First-principles data

compound & case & theory & average of the two in-plane normal stresses at the normal-stress maximum, tension positive [GPa] & τb at peak σn [GPa] \\
\hline
the (112)[1-10] symmetric tilt grain boundary in C11b WSi2 & pulled along its normal at 0 K with the lateral lattice held, 42-site bicrystal 4.5 Å across at its narrowest with boundaries 14 Å apart, 450 eV cutoff & DFT (r2SCAN) & 8.6 & 0.0 \\
B interstitial at the Σ5 (210)[001] symmetric tilt GB in fcc Cu & 0.14 nm² of boundary per B atom, tensile test along the boundary normal at T = 0 K, in-plane lattice constants held fixed, 30-site bicrystal, shortest in-plane dimension 3.6 Å, boundary separation 12 Å & DFT (r2SCAN) & 17.2 & 0.0 \\